First-principles data

rev-vdW-DF2 predicts that the reaction Ru(tmm)* → Ru(CH2C(CH)CH2)* + H* on Ru(0001) precovered with 11.8 O per nm² (1.02 nm² cell, tmm: trimethylenemethane) (remark: this method missed its lab check on clean surfaces' barriers; the layer rearranges into a higher form than its reference, and a lower one may exist; it binds differently on the clean surface) has a ΔETS relative to the clean surface (gas-phase reference for both) of 2.53 eV.
RPBE//rev-vdW-DF2 predicts that MoCl5(ads) → MoCl4(ads) + Cl(ads) on Mo(110) at a C2H5 precoverage of 3.6 nm⁻² (slab area 1.12 × 10⁻¹⁴ cm² per cell) (remark: the clean surface's value is doubtful; only an estimate, as no saddle converged; further bonds break past the saddle) has a ΔETS relative to the clean surface (gas-phase reference for both) of 1.40 eV.